Calculated properties

tetragonal W2N (ditungsten nitride) (#141), free-standing wire, 0.78 nm across and running along [110],, 24 atoms per repeat, as W16N8 by PBEsol on rescaled r2SCAN geometries (remark: partly reconstructed from the ideal cut; functionals differ widely on its moments; its moments gain little, and may vanish with more k-points) → largest atomic magnetic moment 0.00 μB
180° (11-20) domain wall in the R3c phase of LiNbO3, the Y wall, at -3% biaxial strain across the polar axis by HSE06 on r2SCAN+rVV10 geometries (remark: not checked against measurements) → wall energy 192.4 mJ/m², barrier for the whole wall to move one step 45.5 mJ/m²